| Compound | Symmetry | Case | Method | Remark | Result | observed |
|---|---|---|---|---|---|---|
| trigonal Cr6N | P-31m | - | r2SCAN meta-GGA | - | E_f 0.26 eV atom⁻¹ | - |
| rhombohedral MgNbI4 | R-3m | - | r2SCAN+D3(BJ) | doubtful: a missing or small moment may come from starting with too little spin, or none | DOS within ~0.2 eV of EF 0.453 states/eV per atom | - |
| Mg4ZnS2Se3 | Imm2 | +1.5% biaxial strain in the (001) plane, other dimensions held | r2SCAN meta-GGA | - | lowest Γ-point phonon frequency excluding acoustic modes (imaginary reported as negative) 55.63 cm-1; ε∞ (isotropic average) 4.385; n_avg (long-wavelength limit, mean over directions) 2.094 | - |
| trigonal MgCd2S3 | P3m1 | ε_biax = -3% in the (0001) plane | HISS | - | calculated VBM–CBM gap 2.89 eV | - |
| trigonal KNaCu2Se2 | P-3m1 | - | r2SCANh | - | calculated VBM–CBM gap 1.19 eV | - |
| SrCu2O2 | I41/amd | - | HSE06 hybrid DFT | - | calculated VBM–CBM gap 3.19 eV | band gap = 3.3 eV (298 K) |
| Lu4C2SbAs | P-6m2 | - | PET-OMat-S (machine-learned potential) | without LO-TO splitting | highest Γ-point phonon frequency 493 cm-1 | - |
| rhombohedral ScGa2Al2N5 | R3m | ε_biax = -0.5% in the (0001) plane | HSE06 hybrid DFT | - | V/N 11.5 Å^3/atom | - |